Simulation summary

HSE06 predicts that a Ti–Zr defect pair (Ti_Al–Zr_Al) in AlN (charge +1, spin 1/2, about Cs symmetry, nucleus: Al with 4 N at 1.87 to 1.90 Å, 3.16 Å from the atom with the most spin, mean of 2 alike) (remark: the isotropic part lacks core polarization) has a smallest-magnitude principal component of A(²⁷Al) of 8.57 MHz, a principal ²⁷Al hyperfine coupling of second-largest magnitude of 9.01 MHz and a principal ²⁷Al hyperfine coupling of largest magnitude of 11.4 MHz.